DFT results

crystal & symmetry & theory & surface energy σ [J/m^2] \\
\hline
(10-10) hexagonal Zn3BN3 surface & P6_3/m & DFT-r2SCAN & 1.10 \\